First-principles data

According to GGA-PBEsol, Co4Pd (Immm) has a K0 of 226 GPa.

At the r²SCAN level, orthorhombic barium disilicide (+1% uniaxial strain parallel to [001]) shows a longest Si–X distance (X = first-shell neighbor) of 2.416 angstrom and a mean transverse strain ε_trans of -0.288 %.

According to SG4, PbHg3Te4 (P-43m) has an isotropic shear modulus μ (Hill approximation) of 4.36 GPa, an isotropic Young's modulus in the Voigt–Reuss–Hill (VRH) scheme of 12.57 GPa, an elastic stiffness constant C11 of 42.99 GPa, an elastic stiffness constant C12 of 32.92 GPa, an elastic stiffness constant C44 of 3.96 GPa and a Poisson's ratio (Voigt–Reuss–Hill average) of 0.442.

In the lab, unstrained MgTe (β, wurtzite, P63mc) shows a band gap of 3.49 eV (direct). At the B1WC level, wurtzite magnesium telluride (P63mc) (+1.5% equibiaxial strain in (0001)) shows a calculated Eg of 3.18 eV.

At the r²SCAN level, TlPbI3 (thallium lead iodide) (R-3) shows a formation energy of -0.89 eV atom⁻¹.

According to SevenNet-0 (machine-learned potential), HfTiCoNi (Amm2) has a cell volume per atom of 15.0 Å³/atom.

At the CHGNet 0.3.0 (machine-learned potential) level, HfTa2WO10 (P4mm) (+3.6% shear strain between [110] and [001]) (remark: without LO-TO splitting) shows a highest-frequency Γ mode without LO–TO splitting of 955 cm^-1.

At the r²SCAN level, CdIn2SiO6 (R3) (+2.25% equibiaxial strain in (0001)) shows a cell volume per atom of 11.7 Å³/atom.